Task: estimate the r2SCAN+rVV10 shifted to the HSE06 gap result for C3H10N2TeZn (Pbcm).
Answer: direct-transition absorption onset at α = 1 × 10⁴ cm⁻¹ 4.35 eV, calculated absorption edge offset above Eg 0.08 eV, direct-transition absorption onset at α = 10 × 10⁴ cm⁻¹ 4.81 eV, direct absorption coefficient at 589 nm 0.00 per μm and ideal solar conversion efficiency of a 0.5 micron thick PV cell without phonon-assisted absorption 0.0 %

Q: What does r²SCAN give for PdAg intermetallic (P-6m2)?
A: The elastic stiffness constant C11 is 212 GPa, the elastic stiffness constant C12 is 113 GPa, the elastic stiffness constant C13 is 96.6 GPa, the elastic stiffness constant C33 is 237 GPa and the elastic stiffness constant C44 is 34.2 GPa.